MoTe2 (space group #187), +2% biaxial strain in the (0001) plane
functional: rev-vdW-DF2
energy relative to the unstrained cell: 9.000 meV/atom
mean in-plane stress, positive in tension: 2.523 GPa

Zr2PdAl3 (space group R-3m), +3% uniaxial strain along [1-100]
functional: EAM (force field)
remark: doubtful: it relaxed to a cell whose proportions differ from the given one's by over 8%
energy relative to the unstrained cell: 4.380 meV/atom
uniaxial stress, positive in tension: 2.485 GPa

Hg4CdSe2Te3 (space group #44), +0.5% biaxial strain in the (010) plane
functional: Stillinger-Weber (force field)
energy relative to the unstrained cell: 0.347 meV/atom
mean in-plane stress, positive in tension: 0.355 GPa

In5Ga2P5As2 (space group #160), +0.75% biaxial strain in the (0001) plane
functional: r²SCAN
energy relative to the unstrained cell: 1.259 meV/atom
mean in-plane stress, positive in tension: 1.066 GPa

MgGa2Se3Te (space group #1), +1.5% uniaxial strain along [010]
functional: vdW-DF2
energy relative to the unstrained cell: 0.651 meV/atom
uniaxial stress, positive in tension: 0.459 GPa

In2SnS (space group #122), +2.25% uniaxial strain along [110], other dimensions held
functional: GGA-PBEsol
energy relative to the unstrained cell: 3.221 meV/atom
uniaxial stress, positive in tension: 1.478 GPa

InAl5As3Sb3 (space group #156), -1% biaxial strain in the (11-20) plane
functional: GGA-PBEsol
energy relative to the unstrained cell: 2.003 meV/atom
mean in-plane stress, positive in tension: -1.203 GPa

RbAsS2 (space group Cc), +1% biaxial strain in the (010) plane
functional: DFT-LDA
energy relative to the unstrained cell: 0.911 meV/atom
mean in-plane stress, positive in tension: 0.486 GPa

Mo2SSe2Te (space group #160), +1.2% biaxial strain in the (0001) plane
functional: r2SCAN+D3(BJ)-ATM
energy relative to the unstrained cell: 4.000 meV/atom
mean in-plane stress, positive in tension: 2.486 GPa

InGaS2 (space group #160), +1% uniaxial strain along [0001], other dimensions held
functional: DFT-LDA
energy relative to the unstrained cell: 0.272 meV/atom
uniaxial stress, positive in tension: 0.354 GPa

BeO (space group #136), +1.5% uniaxial strain along [100]
functional: GGA-PBEsol
energy relative to the unstrained cell: 1.325 meV/atom
uniaxial stress, positive in tension: 4.006 GPa

In3GaSe2S2 (space group #160), +1.5% uniaxial strain along [11-20]
functional: rVV10
energy relative to the unstrained cell: 1.113 meV/atom
uniaxial stress, positive in tension: 0.851 GPa

orthorhombic LaScO3, +0.8% biaxial strain in the (001) plane
functional: r2SCAN+SOC
energy relative to the unstrained cell: 1.423 meV/atom
mean in-plane stress, positive in tension: 2.117 GPa

6H-SiC, +0.5% biaxial strain in the (10-10) plane
functional: PBEsol+D3(BJ)
energy relative to the unstrained cell: 0.844 meV/atom
mean in-plane stress, positive in tension: 2.765 GPa

Ca6Se3O2 (space group C2/m), +1% biaxial strain in the (001) plane, other dimensions held
functional: r²SCAN
energy relative to the unstrained cell: 1.854 meV/atom
mean in-plane stress, positive in tension: 1.278 GPa

NiAs-type BaO (space group #194), -1% biaxial strain in the (10-10) plane
functional: GGA-PBEsol
energy relative to the unstrained cell: 1.846 meV/atom
mean in-plane stress, positive in tension: -1.360 GPa

InAl2N3 (space group #119), -0.5% biaxial strain in the (001) plane
functional: r²SCAN
energy relative to the unstrained cell: 0.475 meV/atom
mean in-plane stress, positive in tension: -1.175 GPa

ZrTiSnSe6 (space group P3m1), +0.5% uniaxial strain along [0001]
functional: r2SCAN+D3(BJ)
energy relative to the unstrained cell: 0.060 meV/atom
uniaxial stress, positive in tension: 0.165 GPa

Te (space group #152), +1.5% shear strain between [0001] and [1-100]
functional: optB88-vdW
energy relative to the unstrained cell: 0.847 meV/atom
shear stress: 0.534 GPa

tetragonal YNbO4 (space group #88), -0.75% uniaxial strain along [001]
functional: r²SCAN
energy relative to the unstrained cell: 0.431 meV/atom
uniaxial stress, positive in tension: -1.489 GPa

AlNbO4 (space group #30), +2.4% uniaxial strain along [100]
functional: vdW-DF-cx
energy relative to the unstrained cell: 5.305 meV/atom
uniaxial stress, positive in tension: 7.276 GPa

Sn4SiGe3 (space group #8), +1% uniaxial strain along [001], other dimensions held
functional: GGA-PBEsol
energy relative to the unstrained cell: 0.796 meV/atom
uniaxial stress, positive in tension: 0.953 GPa

RbSrCO3F (space group #187), +2% biaxial strain in the (10-10) plane, other dimensions held
functional: PET-OMAD-S (machine-learned potential)
energy relative to the unstrained cell: 4.187 meV/atom
mean in-plane stress, positive in tension: 1.932 GPa

GaAl2N3 (space group #44), -1% biaxial strain in the (001) plane
functional: r²SCAN
energy relative to the unstrained cell: 2.080 meV/atom
mean in-plane stress, positive in tension: -3.012 GPa